{"compound": "SbVSe4", "space_group": "No. 187", "system": "no spin", "method": "SCAN", "remark": "doubtful: it includes the strain energy of another functional's geometry", "energy relative to the ferromagnetic start [meV per V atom]": 266.3}
{"compound": "WVO4", "space_group": "No. 14", "system": "no spin", "method": "LDA+U", "remark": "doubtful: it includes the strain energy of another functional's geometry", "energy relative to the ferromagnetic start [meV per V atom]": 820.2}
{"compound": "VO2", "space_group": "No. 74", "system": "no spin", "method": "LDA", "remark": "doubtful: it includes the strain energy of another functional's geometry", "energy relative to the ferromagnetic start [meV per V atom]": 57.73}
{"compound": "cubic SrVO3", "space_group": "Pm-3m", "system": "no spin", "method": "PW91", "remark": "doubtful: it includes the strain energy of another functional's geometry", "energy relative to the ferromagnetic start [meV per V atom]": 13.91}
{"compound": "VNbO4", "space_group": "No. 113", "system": "no spin", "method": "r2SCAN", "remark": "doubtful: it includes the strain energy of another functional's geometry", "energy relative to the ferromagnetic start [meV per V atom]": 788.1}
{"compound": "VHfSSe3", "space_group": "No. 156", "system": "no spin", "method": "r2SCAN", "remark": "doubtful: it includes the strain energy of another functional's geometry", "energy relative to the ferromagnetic start [meV per V atom]": 290.3}
{"compound": "SbVS4", "space_group": "P-6m2", "system": "spins alternating (10-10) planes", "method": "LDA", "remark": "doubtful: it includes the strain energy of another functional's geometry", "energy relative to the ferromagnetic start [meV per V atom]": -34.83}
{"compound": "VTaO4", "space_group": "No. 119", "system": "spins alternating (110) planes", "method": "r2SCAN", "remark": "doubtful: it includes the strain energy of another functional's geometry", "energy relative to the ferromagnetic start [meV per V atom]": 119.0}